| compound | space group | system | lab value | method | remark | result |
|---|---|---|---|---|---|---|
| C22H10Cl4N2 | P-1 | at 4 GPa | - | r²SCAN+D3(BJ) | doubtful | mh* (harmonic average over directions) 1.394 m0 |
| Li3NbO4 | P2/c, monoclinic | - | - | PET-OMAD-S (machine-learned potential) | without LO-TO splitting | highest Γ-point phonon frequency 769 cm^-1 |
| FePd2PtNi4 | P2/m, monoclinic | - | - | BEEF-vdW | - | magnetic moment 0.82 Bohr magnetons per atom |
| MnZrF6 | R-3, rhombohedral | - | - | CHGNet 0.3.0 (machine-learned potential) | - | VRH shear modulus G 11.14 GPa; Young's modulus (Voigt–Reuss–Hill average) 21.61 GPa; stiffness matrix element C11 21.48 GPa; stiffness matrix element C12 -11.33 GPa; stiffness matrix element C13 5.69 GPa; stiffness matrix element C33 33.65 GPa |
| AlO | Imm2, orthorhombic | -1% biaxial strain in the (010) plane | - | vdW-DF2 | - | volume 15.4 Å³ per atom |
| Na2ZnCdAs2 | P-4m2, tetragonal | - | - | M06-SX | - | calculated electronic band gap 0.81 eV |
| IrRhCoCu | P3m1, trigonal | spins up-up-down-down | - | PBEsol | doubtful | relative energy vs. the run started with all spins parallel 194.7 meV per Co atom |
| ZrMoSi2C4 | P3m1, trigonal | P3m1 order with 20% unlike pairs | - | PET-MAD-S 1.6 (machine-learned potential) | - | E_rel (reference: P3m1 ordering, 40% unlike pairs) -99.86 meV/atom |
| VSeTe | P-3m1, trigonal | on the lattice of MoSeTe | - | r²SCAN+D3(BJ) | - | average distance from each atom to its closest neighbor 2.591 angstrom; average V-site bond length (6 nearest neighbors) 2.591 angstrom |
| LaSrO2Br | I4mm | - | - | SevenNet-l3i5+D3(BJ) (machine-learned potential) | - | lowest q = 0 optical phonon frequency ν_opt (minus sign if imaginary) 32.65 cm^-1 |
| La2CdZnSb2O2 | P-4m2, tetragonal | - | - | MACE-MPA-0 (machine-learned potential) | - | stiffness matrix element C44 23.33 GPa; isotropic Poisson ratio (VRH) 0.322; polycrystalline longitudinal elastic wave velocity vl 3.853 km s⁻¹; polycrystalline transverse sound velocity 1.976 km s⁻¹; θD from elastic constants 233.8 K |
| 9R-ZnS | R3m, rhombohedral | - | ZnS (β, F-43m): band gap = 3.6 eV (0 K) | rVV10 | - | calculated minimum vertical band gap 1.983 eV |